1. BeCuGaSe3 in Cm: hybrid DFT (HSE06) magnetic moment 0.00 μB/atom
2. Zr5Pt3 in P63/mcm: DFT (r2SCAN) magnetic moment 0.00 μB/atom
3. GaHf2Ni2Sb in I-42d: DFT (r2SCAN) density 10.43 g/cm³, energy above competing phases -65 meV/atom, cohesive energy 5.29 eV/atom
4. Cu2Mn3S4 in Cc: DFT (r2SCAN) theoretical band gap 1.33 eV